P as a dilute alloying solute in rock-salt TiC was studied in r²SCAN, where its solution energy of P on the C site equals -0.01 eV, its enthalpy of solution of P substituting for C at the solubility limit equals 1.60 eV and its volume change per P atom substituting for C equals 10.0 Å³.

Within r²SCAN, P as a dilute alloying solute in ZrTa$_5$C$_6$ (space group C2/m, No. 12) is found to have a solution energy of P on the C site of 1.38 eV, an enthalpy of solution of P substituting for C at the solubility limit of 2.64 eV and a volume change per P atom substituting for C of 10.4 Å³.

Within r²SCAN, P as a dilute alloying solute in V$_3$SiC$_2$ (space group P6$_3$/mmc, No. 194) is found to have a solution energy of P on the C site of 1.42 eV, an enthalpy of solution of P substituting for C at the solubility limit of 2.35 eV and a volume change per P atom substituting for C of 11.9 Å³.

P as a dilute alloying solute in TiNb$_2$C$_3$ (space group C2/m, No. 12) was studied in r²SCAN, where its solution energy of P on the C site equals 1.26 eV, its enthalpy of solution of P substituting for C at the solubility limit equals 2.35 eV and its volume change per P atom substituting for C equals 10.1 Å³.

Within r²SCAN, P as a dilute alloying solute in Hf$_5$Al$_2$C$_3$ (space group R$\bar{3}$m, No. 166) is found to have a solution energy of P on the C site of -1.36 eV, an enthalpy of solution of P substituting for C at the solubility limit of 1.37 eV and a volume change per P atom substituting for C of 9.7 Å³.

Within r²SCAN, P as a dilute alloying solute in V$_4$AlC$_3$ MAX phase is found to have a solution energy of P on the C site of 1.74 eV, an enthalpy of solution of P substituting for C at the solubility limit of 3.03 eV and a volume change per P atom substituting for C of 10.1 Å³.

P as a dilute alloying solute in Hf$_2$TiC$_3$ (space group P$\bar{3}$m1, No. 164) was studied in r²SCAN, where its solution energy of P on the C site equals -0.71 eV, its enthalpy of solution of P substituting for C at the solubility limit equals 0.94 eV and its volume change per P atom substituting for C equals 10.2 Å³.

P as a dilute alloying solute in Ti$_7$TaC$_8$ (space group Fm$\bar{3}$m, No. 225) was studied in r²SCAN, where its solution energy of P on the C site equals -0.08 eV, its enthalpy of solution of P substituting for C at the solubility limit equals 1.59 eV and its volume change per P atom substituting for C equals 9.6 Å³.

A dilute P solute in Hf4AlC2 (space group Cmcm) was studied in PBEsol, where its solution energy of P on the C site equals -2.27 eV, its enthalpy of solution of P substituting for C at the solubility limit equals 0.80 eV and its volume change per P atom substituting for C equals 11.0 Å³.

Within r²SCAN, P as a dilute alloying solute in TiTaC$_2$ (space group P4/mmm, No. 123) is found to have a solution energy of P on the C site of 0.53 eV, an enthalpy of solution of P substituting for C at the solubility limit of 1.94 eV and a volume change per P atom substituting for C of 9.6 Å³.

Within r²SCAN, P as a dilute alloying solute in HfNb$_2$C$_2$ (space group Immm, No. 71) is found to have a solution energy of P on the C site of -0.48 eV, an enthalpy of solution of P substituting for C at the solubility limit of 2.12 eV and a volume change per P atom substituting for C of 10.4 Å³.